First-principles data

C on Si's site near the interface of SiO2 on the polar faces of 4H-SiC (model 3) (4.1 Å into the amorphous SiO2 from interface 1, the Si face, (0001), of 4H-SiC against SiO2, at a site bonded to 4 O) was studied in TASK (remark: one site in one model; one charge is only metastable; includes a wider rearrangement of the stack; the same calculation in HSE06 missed its lab check), where its +1/0 trap level above the valence band edge of 4H-SiC equals -1.74 eV.